First-principles data

## hexagonal CuBaP (space group P-6m2, no. 187)
AM05 results
cell volume per atom: 23 Å3/atom

## ZrTi2Se6 (space group R-3)
HSE06+D3(BJ) results
cell volume per atom: 21 Å3/atom

## trigonal Ga2Au2ScSr (space group P-3m1, no. 164)
r²SCAN+SOC results
cell volume per atom: 21 Å3/atom

## stannite CdCu2GeTe4, +1.6% axial strain in the [001] direction
MS1 results
cell volume per atom: 28 Å3/atom